Simulation summary

[SevenNet-0 (machine-learned potential)] As2LaPd2Sr (11-20) surface (P-3m1, trigonal), 4.3 Å thick: surface energy = 0.88 J/m2
[r²SCAN] AuMg2Rh (1 1 0) surface (P4/mmm, tetragonal), 11.4 Å thick: surface energy = 1.28 J/m2
[HSE06] Hf2VZn (P4/mmm), (110) surface, 11.6 Å film (remark: doubtful: it includes the strain energy of another functional's geometry): surface energy = 1.98 J/m2
[r2SCAN+SOC] IrLa (10-10) surface (P63/mmc, hexagonal), 11.5 Å thick: surface energy = 1.00 J/m2
[HSE06] Cu2GaNi3 (10-10) surface (P-3m1, trigonal), 10.3 Å thick (remark: doubtful: it includes the strain energy of another functional's geometry): surface energy = 1.94 J/m2
[MACE-MPA-0 (machine-learned potential)] AgO2Pt (1 1 0) surface (C2/m, monoclinic), 8.8 Å thick: surface energy = 1.32 J/m2
[r²SCAN] perovskite gadolinium nickelate (1 0 0) surface (Pnma, orthorhombic), 8.2 Å thick: surface energy = 1.45 J/m2
[r²SCAN] Mn2FeAl3 (P4/mmm), (110) surface, 8.0 Å film (remark: doubtful: it includes the strain energy of another functional's geometry): surface energy = 1.71 J/m2